First-principles data

With perturbation theory for the Raman spectrum (r2SCAN, on vdW-DF3-opt2's modes), we obtain for tetragonal zirconium(IV) oxide a differential Raman cross-section per unit volume of the most intense peak between 700 and 1400 cm⁻¹ of 0.0 10⁻⁹ per cm and steradian and a total Raman dS/dΩ (non-LO modes, 700–1400 cm⁻¹) of 0.0 10⁻⁹ per cm and steradian.
With r²SCAN, we obtain for dilithium tungstate (Li2WO4) (P2_1/c) (window: 700 1400) a differential Raman cross-section per unit volume of the most intense peak between 700 and 1400 cm⁻¹ of 371.9 10⁻⁹ per cm and steradian, a total Raman dS/dΩ (non-LO modes, 700–1400 cm⁻¹) of 790.7 10⁻⁹ per cm and steradian, an area of the most intense Raman band in the 700–1400 cm⁻¹ range as a percentage of the full-spectrum area of 27 % and a frequency of the highest optical mode at q = 0 neglecting LO–TO splitting of 857 cm^-1.